We ran r2SCAN+U on Ba4FeNbO8 (P21/c) and found that its spin-spiral energy gain over the lowest collinear state is 0.0 meV per magnetic atom, its deviation from collinearity of the nearest mutually rotated spins in the spin spiral is 0.00 degrees and its twist rate of the spin spiral is 0 ° per nm.
We ran r2SCAN+U on Na3Cu3O4 (C2/m) and found that its spin-spiral energy gain over the lowest collinear state is 1.4 meV per magnetic atom, its twist rate of the spin spiral is 241 ° per nm, its spin-spiral wavelength λ is 15 angstrom and its deviation from collinearity of the nearest mutually rotated spins in the spin spiral is 70 degrees.
When Mn2TiO4 (P-3m1) is calculated with r2SCAN+U, the spin-spiral energy gain over the lowest collinear state is 2.4 meV per magnetic atom, the twist rate of the spin spiral is 386 ° per nm, the spin-spiral wavelength λ is 9 angstrom and the deviation from collinearity of the nearest mutually rotated spins in the spin spiral is 60 degrees.
We ran r2SCAN+U on Cu5FeSc2Ga4O13 (P-6m2) and found that its spin-spiral energy gain over the lowest collinear state is 22.8 meV per magnetic atom, its twist rate of the spin spiral is 775 ° per nm, its spin-spiral wavelength λ is 5 angstrom and its deviation from collinearity of the nearest mutually rotated spins in the spin spiral is 60 degrees.
When Cu2CrO5 (C2/m) is calculated with r2SCAN+U, the spin-spiral energy gain over the lowest collinear state is 0.0 meV per magnetic atom, the twist rate of the spin spiral is 0 ° per nm and the deviation from collinearity of the nearest mutually rotated spins in the spin spiral is 0.00 degrees.
When Cu3FeGa2Rh2O9 (P-6m2) is calculated with r2SCAN+U, the spin-spiral energy gain over the lowest collinear state is 22.5 meV per magnetic atom, the twist rate of the spin spiral is 774 ° per nm, the spin-spiral wavelength λ is 5 angstrom and the deviation from collinearity of the nearest mutually rotated spins in the spin spiral is 60 degrees.
We ran r2SCAN+U on Y2CuFeO5 (Pnma) and found that its spin-spiral energy gain over the lowest collinear state is 4.1 meV per magnetic atom, its spin-spiral wavelength λ is 14 angstrom, its deviation from collinearity of the nearest mutually rotated spins in the spin spiral is 86 degrees and its twist rate of the spin spiral is 266 ° per nm.
When CsLiFeCrV2O9 (P21/m) is calculated with r2SCAN meta-GGA, the spin-spiral energy gain over the lowest collinear state is 0.0 meV per magnetic atom, the relative reduction in the energy cost of a spin twist due to competing magnetic couplings is 70 %, the deviation from collinearity of the nearest mutually rotated spins in the spin spiral is 0.00 degrees and the twist rate of the spin spiral is 0 ° per nm.